Computed values

TlSrIO6 (space group P-6c2) was studied in DFT-r2SCAN, where its density equals 6.13 g/cm³, its energy above competing phases equals 17 meV/atom and its cohesive energy equals 3.65 eV/atom.
KCrTe2 (space group P-3m1) was studied in DFT-PBE, where its density equals 4.80 g/cm³, its energy above competing phases equals -19 meV/atom and its cohesive energy equals 3.01 eV/atom.
Within DFT-r2SCAN, BaP2N4 (space group Ima2) is found to have a density of 4.55 g/cm³ and a cohesive energy of 5.04 eV/atom.
Within r2SCAN+rVV10, TlCu2Te2 (space group I4/mmm, tetragonal) is found to have a density of 7.99 g/cm³, an energy above competing phases of -27 meV/atom, a cohesive energy of 3.29 eV/atom and a states at Fermi level of 0.32 per eV per atom.
MnCu3 (space group P63/mmc, hexagonal) was studied in DFT-r2SCAN, where its density equals 8.38 g/cm³, its energy above competing phases equals 77 meV/atom, its cohesive energy equals 3.69 eV/atom and its states at Fermi level equals 0.28 per eV per atom.
Rb2HgO2 (space group I4/mmm, tetragonal) was studied in r2SCAN+rVV10, where its density equals 5.67 g/cm³, its energy above competing phases equals -238 meV/atom and its cohesive energy equals 2.81 eV/atom.
Ca2Pr7Cu2Bi9 (space group P-3, trigonal) was studied in DFT-PBE, where its density equals 7.83 g/cm³, its energy above competing phases equals 22 meV/atom and its states at Fermi level equals 0.17 per eV per atom.
Within DFT-r2SCAN, BaMg2Sb2 (space group P-3m1, trigonal) is found to have a density of 4.38 g/cm³, an energy above competing phases of -125 meV/atom and a cohesive energy of 3.08 eV/atom. Measurements on it find a density of 4.47 g/cm³ (Al2CaSi2 type, X-ray density).
Within DFT-r2SCAN, Hf3Zr2CoSn3 (space group P63/mcm, hexagonal) is found to have a density of 10.13 g/cm³, a cohesive energy of 5.48 eV/atom and a states at Fermi level of 0.644 per eV per atom.
SmZn2Ge2 (space group I4/mmm) was studied in DFT-PBE, where its density equals 7.29 g/cm³, its energy above competing phases equals 49 meV/atom and its states at Fermi level equals 0.37 per eV per atom.
Within r2SCAN+D4, HfMoO4(TeO3) (space group P1, triclinic) is found to have a density of 4.92 g/cm³.
CsLuO2 (space group I-42d, tetragonal) was studied in r2SCAN+rVV10, where its density equals 6.39 g/cm³, its energy above competing phases equals 55 meV/atom and its cohesive energy equals 5.66 eV/atom. As measured, CsLuO2 (phase not stated) has a density of 7.8 g/cm³.